Calculated properties

At the DFT-PBEsol level, Au₅Ni₃Co₂Fe₂ (space group Cm, #8) shows a ΔEf of 0.13 eV atom⁻¹.
According to MACE-MPA-0 (machine-learned potential), Al₄RhGe (space group I4₁/amd, #141) has a ΔEf of -0.41 eV atom⁻¹.
According to DFT-r2SCAN, MnMgF₄ (space group C2/c, #15) has a ΔEf of -3.33 eV atom⁻¹.
According to PET-MAD-S 1.6 (machine-learned potential), SnPb₄Se₄Te (space group R3̄m, #166) has a ΔEf of -0.59 eV atom⁻¹.